r2SCAN+rVV10//rev-vdW-DF2 gives cyclo[CH(SiCl2)CHCHCHCH](ads) → cyclo[CH(SiCl)CHCHCHCH](ads) + Cl(ads) over Si-terminated CoSi2 (111) (remark: the same calculation in rev-vdW-DF2 missed its lab check) an activation energy from the adsorbed reactant of 0.44 eV.

DD-RSH-CAM predicts that Ru on Cd's site in wurtzite CdS (P63mc) (remark: a charge may not be stable) has an emission linewidth at 300 K for electron capture by the +2 charge state of 0.42 eV.

RPBE//r2SCAN+rVV10 predicts that the reaction BH3(g) → BH2* + H* (dissociative adsorption; BH2 goes to the Ge rest atom and H to the Ge adatom) at an adatom and the nearest rest atom (bare Ge and bare Ge) on clean germanium (111) surface with a 2×2 array of adatoms (slab model with a 1.66 nm² lateral cell) (remark: r2SCAN+rVV10 missed its lab check on barriers; other bonds change too) has an E_a from the adsorbed state of 1.15 eV, a transition-state energy relative to the separated reactants of 0.29 eV and a reverse barrier of 0.37 eV.

r2SCAN+rVV10 gives HfI4 adsorbed on amorphous TiO2 with 4.1 OH per nm² (1.46 nm² cell) (remark: one patch of a glass that a learned potential made) an adsorption-induced dipole moment per cell, positive if its positive end points away from the surface of -0.70 e Å, a ZPVE contribution to the adsorption energy of 0.05 eV and a harmonic entropy change of adsorption, ΔS_ads(250 °C, 1 bar) of -208 J/(mol K).

PBEsol gives w-AlN:Sc with Sc at 25% of cation sites, filling adjacent (0001) cation layers successively (relaxed lattice, Al36Sc12N48 simulation cell) (remark: the same calculation in r2SCAN+rVV10 missed its lab check) a kt² of 7.6 %.

one-shot HSE06 on r2SCAN+rVV10 orbitals and geometries predicts that a polar o-phase (Pca21) ZrO2 (110) film with 8 layers of metal ions and vacuum on both sides (polar axis [001], HF-covered surfaces (3 HF/37 Å² each)) (remark: this method missed its lab check; sensitive to the arrangement of H; the k-mesh can miss a band edge) has an E_vac − E_VBM(bulk) averaged over both surfaces of 8.61 eV.

PBE0-D3(BJ) predicts that gaseous TeMe(OtBu) has a permanent electric dipole moment of 1.49 D, an E(HOMO) of -5.78 eV, a calculated H-L gap of 4.62 eV, a vibrational zero-point energy of 425.1 kJ mol⁻¹, an absolute entropy at 298 K (standard state) of 419 J/(mol K) and a harmonic IR peak position of the most intense band of 1210 cm-1.

scalar-relativistic CCSD(T) gives an isolated Ru⁰–Te⁰ atom pair (pair energy minus the sum of the isolated-atom energies, lowest state found) (remark: not checked against measurements) an E_int at R = 1 Å of 262.4 eV, an E_int at R = 1.1 Å of 171.7 eV, an E_int at R = 1.2 Å of 111.6 eV, an E_int at R = 1.3 Å of 72.35 eV, an E_int at R = 1.4 Å of 45.90 eV and an E_int at R = 1.5 Å of 28.28 eV.

ωB97M-V//ωB97X-D3(BJ) predicts that the gas-phase ion-pair formation e⁻ + HOCl → OH⁺ + Cl⁻ + e⁻ (remark: not checked against measurements) has a thermochemical reaction threshold ΔE(0 K) of 11.77 eV.

scalar-relativistic PBE0 predicts that an isolated N⁰–Se⁰ atom pair (pair energy minus the sum of the isolated-atom energies, lowest state found) (remark: not checked against measurements) has an E_int at R = 0.125 Å of 11202.5 eV, an E_int at R = 0.15 Å of 8060.8 eV, an E_int at R = 0.2 Å of 4610.5 eV, an E_int at R = 0.25 Å of 2936.7 eV, an E_int at R = 0.3 Å of 1999.4 eV and an E_int at R = 0.35 Å of 1367.5 eV.

CCSD(T)//PBE0-D3(BJ) gives the gas-phase reaction RuOF4 → RuOF3 + F (remark: not checked against measurements) a reaction enthalpy at 298 K of 286.3 kJ mol⁻¹.

binary-encounter-Bethe (BEB) theory on Hartree-Fock orbitals with an ωB97M-V threshold gives gaseous PbF2 (name: lead difluoride) (remark: not checked against measurements; too low, as an outer core shell is left out) a maximum total electron ionization cross section σ_max of 5.27 Å² and a position of the maximum in the electron ionisation cross-section of 96 eV.